hexagonal SiC (P6₃mc), Si substituting for C at the 30° C-core basal Shockley partial, 4H polytype, Burgers vector 1/3⟨1-100⟩, line along ⟨11-20⟩, glide plane (0001), core structure: glide set, with its core atoms paired along the line, one defect per 12.3 Å of line / HSE06 on r2SCAN geometries (remark: the same calculation in r2SCAN missed its lab check in Si) / defect–dislocation interaction energy at defect charge q = 0, with attraction counted as positive: 2.25 eV / defect–dislocation interaction energy at defect charge q = +1, with attraction counted as positive: 2.82 eV